Simulation summary

DFT-r2SCAN gives W6Mn6C in Fd-3m a plasma frequency of 1.71 eV, a rms Fermi velocity of 1.54 ×10⁵ m/s and a resistivity times mean free path of 28.4 ×10⁻¹⁶ Ω m².

DFT-r2SCAN predicts that CaLaSn4 in #63 has a colour CIELAB (L*) of 83, a colour CIELAB (a*) of 2, a colour CIELAB (b*) of 2 and a colour CIELAB (C*) of 2.

DFT-r2SCAN predicts that SrPt3Ge in #129 (remark: metallic, and in good metals electrons carry most of the heat) has a bulk over shear modulus of 2.41, a longitudinal sound speed of 4.02 km/s, a transverse sound speed of 2.08 km/s, a mean sound speed of 2.33 km/s, a Debye temperature of 258 K and a minimum lattice thermal conductivity of 0.63 W/(m K).

DFT-r2SCAN predicts that LaMnNiSi2 in #119 has an electrons per atom (filled shells, Ni 3d) of 8.9, a band centre from the Fermi level (filled shells, Ni 3d) of -1.99 eV, an electrons per atom (filled shells, Si 3p) of 3.1 and a band centre from the Fermi level (filled shells, Si 3p) of -3.11 eV.

DFT-r2SCAN gives BaZnAm2S5 in #140 a states at Fermi level with spin-orbit coupling of 0.92 per eV per atom.

DFT-r2SCAN gives Pd12Cu3Ga in #123 a states at the Fermi level per eV per atom of its element (Pd 4d) of 1.14, a states at the Fermi level per eV per atom of its element (Cu 3d) of 0.20, a states at the Fermi level per eV per atom of its element (Ga 4s) of 0.15 and a states at the Fermi level per eV per atom of its element (Ga 4p) of 0.22.

DFT-r2SCAN predicts that TiNbVZn in P4mm has a quadrupole coupling size (Nb) of 49.3 MHz, a highest NQR line (Nb) of 8.22 MHz, a field gradient Vzz (V) of 2.36 ×10²¹ V/m², a field gradient's asymmetry (V) of 0.00, a quadrupole coupling size (V) of 2.96 MHz and a highest NQR line (V) of 0.635 MHz.

DFT-r2SCAN gives Sc3RuGa3Sn2 in #189 a colour CIELAB (L*) of 76, a colour CIELAB (a*) of -1, a colour CIELAB (b*) of -6 and a colour CIELAB (C*) of 6.

DFT-r2SCAN predicts that Pr3Ni6Si2 in #229 has an energy of formation of -0.5 eV/atom.

DFT-r2SCAN gives Sr2AuGe3 in #69 a density of 6.52 g/cm³.

DFT-r2SCAN gives La2Rh3Si5 in #72 a colour CIELAB (L*) of 71, a colour CIELAB (a*) of 1, a colour CIELAB (b*) of -2 and a colour CIELAB (C*) of 2.

DFT-r2SCAN gives HfPtGa2 in #63 a volume of 17 Å³/atom.